r2SCAN gives nitrogen incorporated in place of oxygen in a low-density amorphous InGaZnO4 network (mass density 5.24 g/cm³) (charge +1, as N bonded to an O, with O bonded to Ga at 1.90 Å, In at 2.42 Å, and N bonded to Ga at 1.91 Å, Zn at 2.00 Å, Ga at 2.02 Å) (remark: a learned potential made the glass; the holes would rather be in the valence band) a d(O–N) of 1.513 Å, a largest harmonic vibrational wavenumber with only the defect atoms free to move of 809 cm⁻¹, a net charge on that O (Bader partitioning) of -0.89 e and a net charge on that N (Bader partitioning) of -0.91 e.
transition-state theory on rev-vdW-DF2//r²SCAN+rVV10 gives the etch step HF(g) → F (on 1 Ir) + H (on 1 O) (HF splitting its H-F bond, starting over Ir and O) on Ir(111), with a quarter layer of O in fcc hollows (2×2) (1.02 nm² cell) (remark: not checked against measurements) a log10 of the reaction rate per free site (s⁻¹) from the gas at 1 Torr and 25 °C of 4.2, a log10 of the reaction rate per free site (s⁻¹) from the gas at 1 Torr and 250 °C of 3.5, a log10 of the reaction rate per free site (s⁻¹) from the gas at 1 Torr and 600 °C of 3.1, a log10(k/s⁻¹) from the adsorbed state at 25 °C of 9.9 and a log10(k/s⁻¹) from the adsorbed state at 250 °C of 10.6.
r²SCAN+rVV10 predicts that a gain peak (mostly the antisymmetric C-H stretch of CH3 bonded to C) in the infrared difference spectrum (after less before, reacting groups only, field normal to the surface, 20 cm-1 line width) of the step O-H* + Hf(NEtMe)4 → O-Hf(NEtMe)3* + HNEtMe on low-cristobalite SiO2(101) (single-silanol coverage: 4.9 nm⁻²) (1.6 nm² surface cell) (remark: such values missed their lab check in r2SCAN+rVV10; the product may have lower forms) has a harmonic vibrational wavenumber ν̃ of 3092 cm⁻¹.
r²SCAN+rVV10 predicts that the reaction Si-O + H2O → Si-OH + H-O of one molecule with one Si-O bond in non-crystalline Hf2Si2O5N2 (at one 1.62 Å bond picked for a low transition state and for a low product, with the attacked Si bonded to 3 O and 1 N, and the leaving O to 2 Si at an angle of 132° to the bond, at the transition state) (remark: a learned potential made the glass; other bonds change too) has a Si–O distance (attacked atom to leaving atom) of 1.96 Å, a Si–O_mol distance at the attacked Si of 2.07 Å, a distance between the O of the molecule and the transferred H of 1.56 Å and an O···H distance (leaving atom to transferred atom) of 1.01 Å.